First-principles data

orthorhombic titanium disilicide (Cmcm), migration of the I interstitial, at rest I takes a site of Si and pushes that atom out by RPBE on rescaled r²SCAN geometries (remark: not checked against measurements; the lowest interstitial has a host atom off its site, which may take a high barrier to reach; the small cell strains the interstitial, raising its energy; the small cell strains the saddle, raising its energy; a lower path may have been missed; reaching this path from the most stable site may cost more) -> migration barrier for diffusion in three dimensions (without zero-point energy) 2.88 eV, migration barrier for diffusion in three dimensions (with zero-point energy from r2SCAN) 2.88 eV
parallel-plate capacitor of wurtzite-type Al0.67Sc0.33N(0001) with both Pt(111) plates grounded, 8 cation planes thick, ordered alloy with zigzag chains of the rarer cation, fcc Pt strained to fit the film, abrupt single-domain model, with W in place of the metal of the electrode's first plane at its top interface, polarized away from the top interface, planes counted from the interface that the polarization points away from by r²SCAN+rVV10 (remark: not checked against measurements) -> density of states at the Fermi level in cation plane 7 0.0086 per eV per cation, density of states at the Fermi level in cation plane 8 0.021 per eV per cation
bare diamond(100), with symmetric dimers (2×1), C atom (bonded to H and 2 C, and to C of the surface; one of 3 alike) of intact adsorbed pyridine, coverage 0.99 per nm² by PBEsol ΔSCF on r²SCAN+rVV10 geometries (remark: not checked against measurements) -> core-level C 1s binding-energy shift (relative to C bonded to H and 2 C in gaseous pyridine, a mean over 3 such atoms) -0.29 eV
gas-phase reaction SiBr2(NH2)2 + NH3 → SiBr(NH2)3 + HBr by ωB97X-D3(BJ) -> reaction entropy at 298 K and 1 bar -2.4 J/(mol K), zero-point contribution to the reaction enthalpy -8.1 kJ/mol
SnF4(001), ligand transfer F* + TiCl4 → Cl* + TiFCl3, which hands Cl to a top Sn atom (originally bonded to 6 F; already with 1 Cl in place of as many F), 1.65 nm² cell by r²SCAN+rVV10 (remark: not checked against measurements; the product has a lower form) -> reaction energy (from the separated reactants to the separated products) 1.44 eV, desorption energy of the gaseous product 1.23 eV
(101) face of α-cristobalite (SiO2) bearing 4.9 single silanols (≡Si–OH) per square nanometre, reaction O-WCl5* + H2O → O-WCl4(OH)* + HCl (co-reactant's ligand exchange; following O-H* + WCl6 → O-WCl5* + HCl; the grafted W is bonded to one O of the surface), 1.63 nm² cell by r²SCAN+rVV10 -> highest occupied level of the slab (before the step, relative to vacuum) -8.19 eV, lowest unoccupied level of the slab (before the step, relative to vacuum) -6.00 eV, highest occupied level of the slab (after the step, with any gaseous product gone, relative to vacuum) -7.92 eV, lowest unoccupied level of the slab (after the step, with any gaseous product gone, relative to vacuum) -5.31 eV
bare Ir(111), ordered monolayer of the thiol C11H24S (R-SH → RS* + ½ H2, R = undecyl) by optB88-vdW on rev-vdW-DF2 geometries (remark: this kind of calculation missed its lab check) -> packing density with the lowest energy per molecule (out of 3.93, 4.49 and 5.24) 3.93 molecules/nm²
amorphous InGaZnO_x (In/Ga/Zn molar ratio 4/2/3), O atom (of those within 4 Å) whose 1s level changes most at interstitial H (charge -1) by LAK on r²SCAN geometries (remark: such values missed their lab check; a learned potential made the glass; some sites include a lasting rearrangement of the glass; most sites probably have a lower form) -> size of the quadrupole coupling C_Q of ¹⁷O (mean over 24 sites) 3.28 MHz, size of the quadrupole coupling C_Q of ¹⁷O (lowest of 24 sites) 1.33 MHz, size of the quadrupole coupling C_Q of ¹⁷O (highest of 24 sites) 5.21 MHz, scatter (1σ) of the size of the quadrupole coupling C_Q of ¹⁷O (over 24 sites) 1.19 MHz